Calculated properties

Within RPBE//r2SCAN+rVV10, the ligand transfer F* + SiCl4 → Cl* + SiFCl3, which hands Cl to a top Ga atom (originally bonded to 5 F) on GaF3(01-12), fivefold site (2.01 nm² surface cell) (remark: r2SCAN+rVV10 missed its lab check on barriers; this method's largest rise lies between other states) is found to have an energy barrier from the adsorbed state of 0.52 eV, a TS energy relative to separated reactants of 0.96 eV, an E_TS − E_products(ads) of 0.43 eV and a largest cumulative energy rise from any state to a later one on the reaction and desorption pathway of 1.13 eV.
Within r2SCAN-D4/SMD//B3LYP-D4 with no outer waters, the aqueous conversion of [In(OH)2(H2O)4]⁺ (octahedral, singlet) to [In(OH)2(H2O)5]⁺ (pentagonal bipyramidal, singlet) (stoichiometry completed with H₂O(l)) (remark: not checked against measurements) is found to have a standard Gibbs free energy change at 25 °C of 11.2 kJ/mol.
Within ωB97M-V without VV10//ωB97X-D3(BJ), gaseous GaMe2(OiPr) (name: isopropoxodimethylgallium) is found to have a permanent dipole moment (PDM) of 1.55 D.
Within DFT (r2SCAN), interstitial F at the B20 CoSi(001)/Ti-terminated TiN(111) interface (solute coverage 1 atom per 1.15 nm², 6:15 coincidence cell, 0° rotation, TiN strained 1.5% and -2.4%) (remark: this method missed its lab check; an idealized interface, with no sites tried inside the TiN; may not be fully relaxed; the host has moments that may be an artifact; the interface was relaxed in a higher electronic state; the conductor would break within itself first) is found to have a ΔW_sep per solute atom (Rice-Wang), solute on the CoSi fracture surface, negative for embrittlement of -1.60 eV and a shift in the work of separation per unit interface area due to segregation, for cleavage leaving the solute on CoSi of -0.22 J m-2.